Simulation summary

## a-InGaZnO4 with 6.9 OH/nm², reaction O-Zr(NEtMe)3* + H2O → O-Zr(NEtMe)2(OH)* + HNEtMe (co-reactant's ligand exchange; following O-H* + Zr(NEtMe)4 → O-Zr(NEtMe)3* + HNEtMe; the grafted Zr is bonded to one O and one OH of the surface), 1.16 nm² cell
transition-state theory on r2SCAN+rVV10 results
remark: this method missed its lab check on barriers; a barrierless path may exist; a lower path may exist; one patch of a glass that a learned potential made
log10 of the rate constant of crossing the barrier in s⁻¹ (from the adsorbed state, 100 °C): 9.6
log10 of the rate constant of crossing the barrier in s⁻¹ (from the adsorbed state, 200 °C): 10.2
log10 of the rate constant of crossing the barrier in s⁻¹ (from the adsorbed state, 300 °C): 10.6
log10 of the rate constant of crossing the barrier in s⁻¹ (from the adsorbed state, 400 °C): 10.9

## clean Si(001)-(2×1) with one Ge substituted at the closest like top-layer site that is not bonded to the reaction site, reaction SiH2Cl2(g) → SiHCl2* + H* (dissociative adsorption) at the two atoms of one dimer (bare Si and bare Si), 2.36 nm² cell
transition-state theory on r2SCAN+rVV10 results
remark: this method missed its lab check on barriers
log10 of the rate constant of crossing the barrier in s⁻¹ (from the adsorbed state, 800 °C): 10.8
log10 of the rate constant of crossing the barrier in s⁻¹ (from the adsorbed state, 1000 °C): 11.0

## clean Si0.75Ge0.25(001)-2×1, reaction AsH3(g) → AsH2* + H* (dissociative adsorption) at the two atoms of one dimer (bare Si and bare Si), 2.41 nm² cell
transition-state theory on r2SCAN+rVV10 results
remark: this method missed its lab check on barriers; one random arrangement of the alloy
log10 of the rate constant of crossing the barrier in s⁻¹ (from the adsorbed state, 1000 °C): 10.4

## otherwise H-covered Si(001)-2×1, reaction CH3* + H* → CH4(g) (recombinative desorption) at neighbouring atoms of two dimers in one row (Si-CH3 and Si-H), 2.36 nm² cell
transition-state theory on rev-vdW-DF2//r2SCAN+rVV10 results
remark: r2SCAN+rVV10 missed its lab check on barriers; a state with two lone dangling bonds may have a lower, spin-polarized form
log10 of the rate constant of crossing the barrier in s⁻¹ (400 °C): -7.7
log10 of the rate constant of crossing the barrier in s⁻¹ (600 °C): -2.9
log10 of the rate constant of crossing the barrier in s⁻¹ (800 °C): 0.2
log10 of the rate constant of crossing the barrier in s⁻¹ (1000 °C): 2.3

## α-cristobalite SiO2(101) slab with a surface concentration of 4.9 F atoms per nm², etch step (*O)3SiF + F(g) → (*O)2SiF2 + *O• (F• breaking the Si-O back bond, from the Si side), 1.63 nm² cell
transition-state theory on r2SCAN+rVV10 results
remark: this method missed its lab check on barriers; a barrierless path may exist; semilocal DFT tends to lower or remove radicals' barriers
log10 of the rate constant of crossing the barrier in s⁻¹ (from the adsorbed state, 25 °C): 11.3
log10 of the rate constant of crossing the barrier in s⁻¹ (from the adsorbed state, 250 °C): 11.7
log10 of the rate constant of crossing the barrier in s⁻¹ (from the adsorbed state, 600 °C): 11.9

## Rh(111) with 6.0 Cl per nm² on its terrace, etch step *RhCl2 + *Cl → RhCl3(g) (the Rh is an adatom, and takes Cl from the terrace), 0.99 nm² cell
transition-state theory on rev-vdW-DF2//r2SCAN+rVV10 results
remark: not checked against measurements; another form of the site takes a further ligand with no barrier; its electronic state is in doubt; r2SCAN+rVV10's magnetism here may be an artefact; the products lie above the transition state
log10 of the rate constant of crossing the barrier in s⁻¹ (25 °C): 9.0
log10 of the rate constant of crossing the barrier in s⁻¹ (250 °C): 10.4
log10 of the rate constant of crossing the barrier in s⁻¹ (600 °C): 11.2

## Nb(110) with 0.8 Cl/nm² on the terrace, etch step *NbOCl + *Cl → NbOCl2(g) (the Nb is an adatom, and takes Cl from the terrace), 1.23 nm² cell
transition-state theory on RPBE//r2SCAN+rVV10 results
remark: not checked against measurements; the products lie above the transition state; the saddle may be that of another motion
log10 of the rate constant of crossing the barrier in s⁻¹ (25 °C): 5.5
log10 of the rate constant of crossing the barrier in s⁻¹ (250 °C): 8.5
log10 of the rate constant of crossing the barrier in s⁻¹ (600 °C): 10.1

## Al(111) with 0.9 H/nm² on the terrace, etch step *AlH + *H → AlH2(g) (the Al is an adatom, and takes H from the terrace), 1.10 nm² cell
transition-state theory on rev-vdW-DF2//r2SCAN+rVV10 results
remark: not checked against measurements; the products lie above the transition state; the saddle may be that of another motion
log10 of the rate constant of crossing the barrier in s⁻¹ (from the start of the path, 25 °C): 11.7

## (111)A-oriented InP with a clean 2×2 surface, reaction Zn(C2H5)2(g) → ZnC2H5* + C2H5* (dissociative adsorption; ZnC2H5 goes to the P atom and C2H5 to the In atom) at two bonded surface atoms (bare In and bare P), 1.80 nm² cell
transition-state theory on r2SCAN+rVV10 results
remark: this method missed its lab check on barriers
log10 of the rate constant of crossing the barrier in s⁻¹ (from the adsorbed state, 400 °C): 11.5
log10 of the rate constant of crossing the barrier in s⁻¹ (from the adsorbed state, 550 °C): 11.6
log10 of the rate constant of crossing the barrier in s⁻¹ (from the adsorbed state, 700 °C): 11.7

## H/Si(001)-(2×1) with one subsurface C atom under the active site, reaction SiCl2(g) + H* → SiHCl2* (insertion in a surface bond) at a surface Si atom, 2.36 nm² cell
transition-state theory on rev-vdW-DF2//r2SCAN+rVV10 results
remark: not checked against measurements
log10 of the rate constant of crossing the barrier in s⁻¹ (from the adsorbed state, 800 °C): 10.0
log10 of the rate constant of crossing the barrier in s⁻¹ (from the adsorbed state, 1000 °C): 10.3

## hydrogen-passivated germanium (110) surface outside the reaction site, reaction SiH2CH3* → SiH* + CH4(g) (elimination from an adsorbed fragment; the group's CH3 leaves with one of its own H atoms) at two bonded surface atoms (Ge-SiH2CH3 and Ge-H), 1.36 nm² cell
transition-state theory on r2SCAN+rVV10 results
remark: not checked against measurements
log10 of the rate constant of crossing the barrier in s⁻¹ (from the start of the path, 300 °C): -10.5
log10 of the rate constant of crossing the barrier in s⁻¹ (from the start of the path, 400 °C): -6.9
log10 of the rate constant of crossing the barrier in s⁻¹ (from the start of the path, 500 °C): -4.3

## clean strained Si(001)-(2×1), ε_∥ = −1.5%, reaction Al (adatom) + Si (top layer) → Al (top layer) + Si (adatom) (an adatom's exchange into the top layer), 2.29 nm² cell
transition-state theory on HSE06-D3(BJ)//r2SCAN+rVV10 results
remark: not checked against measurements; a lower path may exist
log10 of the rate constant of crossing the barrier in s⁻¹ (400 °C): 0.5
log10 of the rate constant of crossing the barrier in s⁻¹ (600 °C): 3.4
log10 of the rate constant of crossing the barrier in s⁻¹ (800 °C): 5.2
log10 of the rate constant of crossing the barrier in s⁻¹ (1000 °C): 6.4

## NH2/H-terminated GaN(10-10), with one NH2 per surface Ga and one H per surface N, reaction N-H* + GaMe3 → N-GaMe2* + CH4 (first ligand exchange), 0.99 nm² cell
transition-state theory on ωB97M-V//r2SCAN+rVV10 results
remark: r2SCAN+rVV10 missed its lab check on barriers; a higher saddle may lie on the way
log10 of the rate constant of crossing the barrier in s⁻¹ (from the adsorbed state, 100 °C): -7.7
log10 of the rate constant of crossing the barrier in s⁻¹ (from the adsorbed state, 200 °C): -3.4
log10 of the rate constant of crossing the barrier in s⁻¹ (from the adsorbed state, 300 °C): -0.6
log10 of the rate constant of crossing the barrier in s⁻¹ (from the adsorbed state, 400 °C): 1.4

## clean GaN(10-10), with one Al atom in the nearest like top site that isn't bonded to the site, reaction NH3(g) → NH2* + H* (dissociative adsorption; NH2 goes to the Ga atom and H to the N atom) at two bonded surface atoms (bare Ga and bare N), 1.32 nm² cell
transition-state theory on rev-vdW-DF2//r2SCAN+rVV10 results
remark: r2SCAN+rVV10 missed its lab check on barriers; a higher saddle may lie on the way; the adsorbed state is at another site
log10 of the rate constant of crossing the barrier in s⁻¹ (from the adsorbed state, 700 °C): 7.6
log10 of the rate constant of crossing the barrier in s⁻¹ (from the adsorbed state, 900 °C): 8.6
log10 of the rate constant of crossing the barrier in s⁻¹ (from the adsorbed state, 1100 °C): 9.3

## HfOF2 in the amorphous phase, ligand transfer F* + Hhfac → hfac* + HF, which hands hfac to a top Hf atom (originally bonded to 6 F), 1.39 nm² cell
transition-state theory on rev-vdW-DF2//r2SCAN+rVV10 results
remark: r2SCAN+rVV10 missed its lab check on barriers; a higher saddle may lie on the way; one site of one small amorphous model; the barrier may be largely the molecule's release from another site; the products lie above the transition state
log10 of the rate constant of crossing the barrier in s⁻¹ (from the adsorbed state, 150 °C): -2.8
log10 of the rate constant of crossing the barrier in s⁻¹ (from the adsorbed state, 250 °C): 0.1
log10 of the rate constant of crossing the barrier in s⁻¹ (from the adsorbed state, 350 °C): 2.1

## amorphous HfO2 with 6.7×10¹⁴ F atoms/cm², ligand transfer F* + Zn(C2H5)2 → C2H5* + ZnF(C2H5), which hands C2H5 to a top Hf atom (originally bonded to 5 F and 1 O), 1.19 nm² cell
transition-state theory on ωB97M-V//r2SCAN+rVV10 results
remark: r2SCAN+rVV10 missed its lab check on barriers; a higher saddle may lie on the way; one patch of a glass that a learned potential made; the barrier may be largely the molecule's release from another site; the products lie above the transition state; the surface is metastable, as it has a lower form
log10 of the rate constant of crossing the barrier in s⁻¹ (from the adsorbed state, 150 °C): -1.2
log10 of the rate constant of crossing the barrier in s⁻¹ (from the adsorbed state, 250 °C): 1.3
log10 of the rate constant of crossing the barrier in s⁻¹ (from the adsorbed state, 350 °C): 3.0

## β-Si3N4 (0001) surface with NH2 and NH densities of 6.0 and 6.0 nm⁻², respectively, reaction N-H* + Zr(NMe2)4 → N-Zr(NMe2)3* + HNMe2 (first ligand exchange), 1.50 nm² cell
transition-state theory on rev-vdW-DF2//r2SCAN+rVV10 results
remark: r2SCAN+rVV10 missed its lab check on barriers
log10 of the rate constant of crossing the barrier in s⁻¹ (from the adsorbed state, 100 °C): 4.1
log10 of the rate constant of crossing the barrier in s⁻¹ (from the adsorbed state, 200 °C): 5.9
log10 of the rate constant of crossing the barrier in s⁻¹ (from the adsorbed state, 300 °C): 7.1
log10 of the rate constant of crossing the barrier in s⁻¹ (from the adsorbed state, 400 °C): 7.9

## hydroxylated α-Al2O3(0001), with 15.3 bridging OH per nm², reaction O-H* + HfCl4 → O-HfCl3* + HCl (first ligand exchange), 1.37 nm² cell
transition-state theory on rev-vdW-DF2//r2SCAN+rVV10 results
remark: r2SCAN+rVV10 missed its lab check on barriers
log10 of the rate constant of crossing the barrier in s⁻¹ (from the adsorbed state, 100 °C): 1.3
log10 of the rate constant of crossing the barrier in s⁻¹ (from the adsorbed state, 200 °C): 3.8
log10 of the rate constant of crossing the barrier in s⁻¹ (from the adsorbed state, 300 °C): 5.5
log10 of the rate constant of crossing the barrier in s⁻¹ (from the adsorbed state, 400 °C): 6.6

## AlAs(110) clean surface, reaction Zn (adatom) + Al (top layer) → Zn (top layer) + Al (adatom) (an adatom's exchange into the top layer), 1.36 nm² cell
transition-state theory on HSE06-D3(BJ)//r2SCAN+rVV10 results
remark: not checked against measurements
log10 of the rate constant of crossing the barrier in s⁻¹ (400 °C): 0.6
log10 of the rate constant of crossing the barrier in s⁻¹ (550 °C): 2.8
log10 of the rate constant of crossing the barrier in s⁻¹ (700 °C): 4.3

## β-ZrF4(100), ligand transfer F* + AlH(CH3)2 → H* + AlF(CH3)2, which hands H to a top Zr atom (originally bonded to 6 F), 1.54 nm² cell
transition-state theory on ωB97M-V//r2SCAN+rVV10 results
remark: r2SCAN+rVV10 missed its lab check on barriers; a higher saddle may lie on the way; a lower path may exist; the products lie above the transition state
log10 of the rate constant of crossing the barrier in s⁻¹ (from the adsorbed state, 150 °C): 6.7
log10 of the rate constant of crossing the barrier in s⁻¹ (from the adsorbed state, 250 °C): 7.8
log10 of the rate constant of crossing the barrier in s⁻¹ (from the adsorbed state, 350 °C): 8.5

## fluorine-passivated β-Ga2O3(010) with 11.6 fluorine atoms per nm², ligand transfer F* + TiCl4 → Cl* + TiFCl3, which hands Cl to a top Ga atom (originally bonded to 3 F and 2 O), 1.37 nm² cell
transition-state theory on ωB97M-V//r2SCAN+rVV10 results
remark: r2SCAN+rVV10 missed its lab check on barriers; a higher saddle may lie on the way; a lower path may exist; the products lie above the transition state; the saddle may be that of another motion; the surface is metastable, as it has a lower form
log10 of the rate constant of crossing the barrier in s⁻¹ (from the adsorbed state, 150 °C): 6.1
log10 of the rate constant of crossing the barrier in s⁻¹ (from the adsorbed state, 250 °C): 7.4
log10 of the rate constant of crossing the barrier in s⁻¹ (from the adsorbed state, 350 °C): 8.2

## bare Ru(0001), reaction TiCl2* → TiCl* + Cl* (further dissociation; following TiCl4 → TiCl3* + Cl* and then TiCl3* → TiCl2* + Cl*; the grafted Ti is bonded to four Ru of the surface), 1.01 nm² cell
transition-state theory on r2SCAN+rVV10 results
remark: not checked against measurements
log10 of the rate constant of crossing the barrier in s⁻¹ (100 °C): 2.9
log10 of the rate constant of crossing the barrier in s⁻¹ (200 °C): 5.0
log10 of the rate constant of crossing the barrier in s⁻¹ (300 °C): 6.3
log10 of the rate constant of crossing the barrier in s⁻¹ (400 °C): 7.3

## Au(111) with 5.2 Cl per nm² on its terrace, etch step *AuCl + *Cl → AuCl2(g) (the Au is an adatom, and takes Cl from the terrace), 1.16 nm² cell
transition-state theory on rev-vdW-DF2//r2SCAN+rVV10 results
remark: not checked against measurements; the products lie above the transition state
log10 of the rate constant of crossing the barrier in s⁻¹ (25 °C): 8.8
log10 of the rate constant of crossing the barrier in s⁻¹ (250 °C): 10.4
log10 of the rate constant of crossing the barrier in s⁻¹ (600 °C): 11.2

## W(110) with 8.0 F/nm² on the terrace, etch step *WOF3 + *F → WOF4(g) (the W is an adatom, and takes F from the terrace), 1.13 nm² cell
transition-state theory on r2SCAN+rVV10 results
remark: not checked against measurements; the products lie above the transition state
log10 of the rate constant of crossing the barrier in s⁻¹ (25 °C): -3.0
log10 of the rate constant of crossing the barrier in s⁻¹ (250 °C): 3.5
log10 of the rate constant of crossing the barrier in s⁻¹ (600 °C): 7.0